## amorphous Al2O3 with 7.2 OH per nm², reaction O-H* + ZnEt2 → O-ZnEt* + C2H6 (first ligand exchange), 1.11 nm² cell
HSE06-D3(BJ)//r²SCAN+rVV10 results
remark: not checked against measurements; one patch of a glass that a learned potential made
E_ads before reaction (negative = bound): -1.14 eV
energy change on going from the separated reactants to the separated products: -1.99 eV
best-site reaction energy including product desorption, from separated reactants to separated products (best of the sites found): -2.12 eV
product-complex energy relative to the separated reactants (products adsorbed, not yet desorbed): -2.35 eV
energy needed to release the adsorbed product into the gas phase: 0.37 eV

## α-cristobalite SiO2(101) with 4.9 single silanols per nm², reaction O-Ge(OMe)3* + H2O → O-Ge(OH)(OMe)2* + MeOH (co-reactant's ligand exchange; following O-H* + Ge(OMe)4 → O-Ge(OMe)3* + MeOH; the grafted Ge is bonded to one O of the surface), 1.63 nm² cell
HSE06-D3(BJ)//r²SCAN+rVV10 with a ωB97M-V cluster correction results
remark: not checked against measurements
adsorption energy E_ads of the reactant (negative = exothermic): -0.75 eV
final-state energy with the by-product desorbed, referenced to the isolated reactants: 0.15 eV
reaction energy ΔE from non-interacting reactants to adsorbed products, desorption not included: -0.61 eV
energy change on desorption of the product molecule (adsorbed → gas): 0.76 eV

## Ge(100)-(2×1), with one H on each dimer atom, reaction Ge-H* + AlCl3 → Ge-AlCl2* + HCl (ligand exchange on a hydrogen-ended surface), 1.28 nm² cell
RPBE//r²SCAN+rVV10 results
remark: not checked against measurements
E_ads before reaction (negative = bound): 0.05 eV

## clean Si(111)-2×2 with adatoms, reaction GeH3SiH3(g) → GeH2SiH3* + H* (dissociative adsorption; GeH2SiH3 goes to the Si adatom and H to the Si rest atom) at an adatom and the nearest rest atom (bare Si and bare Si), 1.54 nm² cell
rev-vdW-DF2//r²SCAN+rVV10 results
remark: not checked against measurements
E_ads before reaction (negative = bound): -0.38 eV
energy of the product relative to the separated reactants: -1.94 eV